amorphous In-Zn oxide (In:Zn = 1:2), Zn atom (neighbours O at 1.93, 1.97, 1.98 and 2.13 Å; nearest metal Zn at 2.78 Å; 2.7 Å from the defect) at interstitial H (charge +1; as a hydroxyl; nearest metals Zn at 2.5 Å, Zn at 2.5 Å, Zn at 2.7 Å, Zn at 2.7 Å and In at 2.8 Å)
functional: LAK on r2SCAN geometries
remark: such values missed their lab check; a learned potential made the glass
nuclear quadrupole coupling constant C_Q of ⁶⁷Zn: 23.3 MHz
ηQ: 0.63

a-InZnO (In:Zn = 1:5), Zn atom (bonded to 4 O at 1.91 to 2.04 Å) (the lower in coupling of 2 such), undefected host, quenched structure no. 4
functional: HSE06 on r2SCAN geometries
remark: such values missed their lab check; a learned potential made the glass
nuclear quadrupole coupling constant C_Q of ⁶⁷Zn: 16.3 MHz

amorphous Ga-Zn oxide (Ga:Zn = 1:1), Zn atom (bonded to 4 O; 2.90 Å from the defect) at an O vacancy holding two H (charge +2; as one H on metal and a hydroxyl; the missing O was bonded to 2 Ga and 1 Zn; nearest metals Ga at 1.5 Å, Zn at 2.4 Å, Ga at 2.5 Å, Zn at 3.1 Å and Zn at 3.3 Å)
functional: LAK on r2SCAN geometries
remark: such values missed their lab check; a learned potential made the glass
nuclear quadrupole coupling constant C_Q of ⁶⁷Zn: 21.3 MHz

amorphous In-Zn oxide (In:Zn = 1:3), Zn atom (bonded to 4 O; 2.08 Å from the defect) at an O vacancy with one H 3.5 Å away (charge -1; as H on metal; the missing O was bonded to 1 In and 3 Zn; the metals nearest to the vacant site are Zn at 1.5 Å, Zn at 2.0 Å, Zn at 2.1 Å, In at 2.1 Å and In at 3.5 Å)
functional: HSE06 on r2SCAN geometries
remark: such values missed their lab check; a learned potential made the glass; it may ionize in a larger cell; metals trap two of the electrons, and in HSE06 such forms are almost never as stable as charge +1; the sign means little, as η is near 1
nuclear quadrupole coupling constant C_Q of ⁶⁷Zn: -30.9 MHz

a-GaZnO (Ga:Zn = 1:5), Zn atom (bonded to 4 O; 2.96 Å from the defect) at interstitial H (charge +1; as a hydroxyl; nearest metals Zn at 2.3 Å, Zn at 2.5 Å, Zn at 2.5 Å, Zn at 2.6 Å and Zn at 2.7 Å)
functional: r²SCAN
remark: such values missed their lab check; a learned potential made the glass
nuclear quadrupole coupling constant C_Q of ⁶⁷Zn: 12.4 MHz
ηQ: 0.72

a-InZnO (In:Zn = 1:1), Zn atom (bonded to 4 O at 2.00 to 2.08 Å), undefected host, quenched structure no. 6
functional: HSE06 on r2SCAN geometries
remark: such values missed their lab check; a learned potential made the glass
nuclear quadrupole coupling constant C_Q of ⁶⁷Zn: 25.1 MHz

amorphous Ga-Zn oxide (Ga:Zn = 1:2), Zn atom (bonded to 4 O; 3.51 Å from the defect) at an O vacancy with one H 3.8 Å away (charge -1; as H on metal; the missing O was bonded to 2 Ga and 1 Zn; the metals nearest to the vacant site are Zn at 1.7 Å, Ga at 1.8 Å, Zn at 2.1 Å, Zn at 2.4 Å and Zn at 2.8 Å)
functional: r²SCAN
remark: such values missed their lab check; a learned potential made the glass; metals trap two of the electrons, and in HSE06 such forms are almost never as stable as charge +1
nuclear quadrupole coupling constant C_Q of ⁶⁷Zn: -23.2 MHz
ηQ: 0.80

amorphous indium gallium zinc oxide with an atomic ratio of In:Ga:Zn = 1:2:1, Zn atom (with a share of the trapped electrons; neighbours O at 1.97, 2.02 and 2.22 Å; nearest metal Ga at 2.44 Å; 2.02 Å from the defect) at an O vacancy with one H 2.4 Å away (charge -1; as H on metal; the missing O was bonded to 3 Ga; the metals nearest to the vacant site are Ga at 1.4 Å, Zn at 2.0 Å, Ga at 2.3 Å, Zn at 3.0 Å and Ga at 3.2 Å)
functional: LAK on r2SCAN geometries
remark: such values missed their lab check; a learned potential made the glass; metals trap two of the electrons, and in HSE06 such forms are almost never as stable as charge +1; the sign means little, as η is near 1
nuclear quadrupole coupling constant C_Q of ⁶⁷Zn: -29.6 MHz
ηQ: 0.89

amorphous In-Ga-Zn oxide (In:Ga:Zn = 2:1:1), Zn atom (bonded to 4 O; 3.65 Å from the defect) at an O vacancy (charge 0; the missing O was bonded to 2 In, 1 Ga and 1 Zn; nearest metals Ga at 2.2 Å, Zn at 2.2 Å, In at 2.3 Å, In at 2.6 Å and In at 3.0 Å)
functional: r²SCAN
remark: such values missed their lab check; a learned potential made the glass; includes a lasting rearrangement of the glass
nuclear quadrupole coupling constant C_Q of ⁶⁷Zn: 26.2 MHz
ηQ: 0.46

a-InZnO (In:Zn = 2:1), Zn atom (bonded to 4 O; 3.67 Å from the defect) at an O vacancy holding two H (charge 0; as two H on metals; the missing O was bonded to 3 In and 1 Zn; nearest metals In at 2.0 Å, In at 2.1 Å, In at 2.4 Å, Zn at 2.7 Å and In at 3.3 Å)
functional: LAK on r2SCAN geometries
remark: such values missed their lab check; a learned potential made the glass
nuclear quadrupole coupling constant C_Q of ⁶⁷Zn: 24.2 MHz

amorphous indium gallium zinc oxide with an atomic ratio of In:Ga:Zn = 1:3:6, Zn atom (with a share of the trapped electrons; neighbours O at 1.96, 2.00 and 2.17 Å; nearest metal Zn at 2.57 Å; 1.63 Å from the defect) at an O vacancy (charge 0; the missing O was bonded to 4 Zn; nearest metals Zn at 1.6 Å, Zn at 1.8 Å, Zn at 1.9 Å, Zn at 2.6 Å and Ga at 3.5 Å)
functional: LAK on r2SCAN geometries
remark: such values missed their lab check; a learned potential made the glass
nuclear quadrupole coupling constant C_Q of ⁶⁷Zn: 20.5 MHz
ηQ: 0.84

amorphous indium gallium zinc oxide with an atomic ratio of In:Ga:Zn = 5:1:6, Zn atom (bonded to 4 O; 3.70 Å from the defect) at interstitial H (charge -1; as a hydroxyl; nearest metals Zn at 2.4 Å, Zn at 2.4 Å, In at 2.6 Å, In at 2.7 Å and Ga at 3.1 Å)
functional: LAK on r2SCAN geometries
remark: such values missed their lab check; a learned potential made the glass; it may ionize in a larger cell; metals trap two of the electrons, and in HSE06 such forms are almost never as stable as charge +1
nuclear quadrupole coupling constant C_Q of ⁶⁷Zn: 18.5 MHz

a-GaZnO (Ga:Zn = 2:1), Zn atom (with a share of the trapped electrons; neighbours O at 2.02 and 2.14 Å; H at 1.75 Å; nearest metal Ga at 2.42 Å; 1.16 Å from the defect) at an O vacancy with one H 2.3 Å away (charge -1; as H on metal; the missing O was bonded to 2 Ga and 1 Zn; the metals nearest to the vacant site are Zn at 1.2 Å, Ga at 1.7 Å, Ga at 2.5 Å, Ga at 3.0 Å and Ga at 3.1 Å)
functional: HSE06 on r2SCAN geometries
remark: such values missed their lab check; a learned potential made the glass; metals trap two of the electrons
nuclear quadrupole coupling constant C_Q of ⁶⁷Zn: 20.3 MHz
ηQ: 0.89

a-GaZnO (Ga:Zn = 5:1), Zn atom (bonded to 4 O; 2.56 Å from the defect) at interstitial H (charge +1; as a hydroxyl; nearest metals Ga at 2.4 Å, Zn at 2.6 Å, Ga at 2.6 Å, Zn at 3.1 Å and Ga at 3.1 Å)
functional: r²SCAN
remark: such values missed their lab check; a learned potential made the glass; includes a lasting rearrangement of the glass
nuclear quadrupole coupling constant C_Q of ⁶⁷Zn: 21.7 MHz
ηQ: 0.26

amorphous indium gallium zinc oxide with an atomic ratio of In:Ga:Zn = 2:3:1, Zn atom (neighbours O at 1.88, 1.94, 1.97 and 2.07 Å; nearest metal Zn at 2.65 Å; 2.69 Å from the defect) at interstitial H (charge +1; as a hydroxyl; nearest metals Zn at 2.5 Å, In at 2.7 Å, Zn at 2.7 Å, In at 2.8 Å and Ga at 3.1 Å)
functional: LAK on r2SCAN geometries
remark: such values missed their lab check; a learned potential made the glass; includes a lasting rearrangement of the glass
nuclear quadrupole coupling constant C_Q of ⁶⁷Zn: 17.6 MHz
ηQ: 0.19

amorphous In-Ga-Zn oxide (In:Ga:Zn = 2:1:2), Zn atom (bonded to 5 O; to 4 O without the defect; 2.71 Å from the defect) at an O vacancy holding one H (charge -1; as H on metal; the missing O was bonded to 2 In and 2 Zn; nearest metals In at 2.0 Å, Zn at 2.0 Å, In at 2.1 Å, Zn at 2.3 Å and Ga at 3.4 Å)
functional: LAK on r2SCAN geometries
remark: such values missed their lab check; a learned potential made the glass; it may ionize in a larger cell; metals trap two of the electrons, and in HSE06 such forms are almost never as stable as charge +1
nuclear quadrupole coupling constant C_Q of ⁶⁷Zn: 11.8 MHz

amorphous indium gallium zinc oxide with an atomic ratio of In:Ga:Zn = 2:1:3, Zn atom (bonded to 4 O; 3.24 Å from the defect) at interstitial H (charge -1; as a hydroxyl; nearest metals Zn at 2.4 Å, Ga at 2.4 Å, Zn at 2.4 Å, Zn at 2.7 Å and Ga at 3.1 Å)
functional: r²SCAN
remark: such values missed their lab check; a learned potential made the glass; it may ionize in a larger cell; metals trap two of the electrons, and in HSE06 such forms are almost never as stable as charge +1; the sign means little, as η is near 1
nuclear quadrupole coupling constant C_Q of ⁶⁷Zn: -16.4 MHz
ηQ: 0.94

amorphous indium gallium zinc oxide with an atomic ratio of In:Ga:Zn = 1:1:2, Zn atom (neighbours O at 1.94, 1.94 and 2.03 Å; H at 1.76 Å; nearest metal In at 3.08 Å; 1.76 Å from the defect) at an O vacancy holding two H (charge +2; as one H on metal and a hydroxyl; the missing O was bonded to 2 In and 2 Zn; nearest metals Zn at 1.9 Å, In at 2.2 Å, In at 2.5 Å, Zn at 2.6 Å and Ga at 3.3 Å)
functional: r²SCAN
remark: such values missed their lab check; a learned potential made the glass
nuclear quadrupole coupling constant C_Q of ⁶⁷Zn: -21.4 MHz
ηQ: 0.70

InGaZnO₄ in the amorphous phase, Zn atom (bonded to 4 O; 3.78 Å from the defect) at interstitial H (charge +1; as a hydroxyl; nearest metals Zn at 2.6 Å, In at 2.6 Å, Ga at 2.6 Å, In at 2.7 Å and Zn at 2.8 Å)
functional: LAK on r2SCAN geometries
remark: such values missed their lab check; a learned potential made the glass; includes a lasting rearrangement of the glass
nuclear quadrupole coupling constant C_Q of ⁶⁷Zn: -17.6 MHz

a-InZnO (In:Zn = 5:1), Zn atom (bonded to 3 O; to 4 O without the defect; 1.93 Å from the defect) at an O vacancy with one H 2.8 Å away (charge -1; as H on metal; the missing O was bonded to 2 In and 1 Zn; the metals nearest to the vacant site are In at 1.8 Å, Zn at 1.9 Å, In at 2.5 Å, Zn at 2.7 Å and In at 3.6 Å)
functional: LAK on r2SCAN geometries
remark: such values missed their lab check; a learned potential made the glass; it may ionize in a larger cell; metals trap two of the electrons, and in HSE06 such forms are almost never as stable as charge +1
nuclear quadrupole coupling constant C_Q of ⁶⁷Zn: 9.0 MHz